Simulation summary

Calculations on a calcium atom occupying a gallium lattice site in IGZO in R3m (modeled as ordered, q = -1 defects at 1E20/cm³, no phonon scattering by electrons or holes) with HSE06 (partly with r2SCAN force constants) + T-matrix and Boltzmann transport (remark: the same calculation in r2SCAN missed its lab check on dopants that give free carriers; the defect's scattering is probably a little low; the real, disordered material conducts heat much less well) yield a lattice thermal conductivity at 300 K (along c) of 16.5 W/(m K).
Calculations on a hafnium atom occupying a silicon lattice site in beta-trisilicon tetranitride in P63/m (q = -2, w/o free-carrier scattering, directional avg.) with HSE06 (partly with r2SCAN force constants) + T-matrix and Boltzmann transport (remark: the same calculation in r2SCAN missed its lab check on dopants that give free carriers; the defect's scattering is probably a little low; rough, as it's largely extrapolated to long waves; this method makes the pure crystal's conductivity far too high) yield a lattice thermal conductivity at 300 K (1e21 defects/cm³) of 15.1 W/(m K).
With r2SCAN + T-matrix and Boltzmann transport, we obtain for the nickel interstitial in α-aluminum(III) oxide (isotropic average, with 1e20 neutral defects per cm³) (remark: this method missed its lab check) a lattice thermal conductivity at 300 K (with only the defect's force-constant change, as if it had no mass) of 27.1 W/(m K).
Calculations on a palladium atom occupying a gallium lattice site in gallium mononitride (neutral defect with 3 unpaired electrons, concentration 1 × 10²⁰ cm⁻³, directionally averaged) with HSE06 (partly with r2SCAN force constants) + T-matrix and Boltzmann transport (remark: the same calculation in r2SCAN missed its lab check; leaves out scattering by the defect's spin or reorientation) yield a lattice thermal conductivity at 300 K (free paths limited by boundaries to 20 nm) of 17.1 W/(m K), a lattice thermal conductivity at 300 K (free paths limited by boundaries to 100 nm) of 37.2 W/(m K) and a lattice thermal conductivity at 300 K (free paths limited by boundaries to 1000 nm) of 70.4 W/(m K).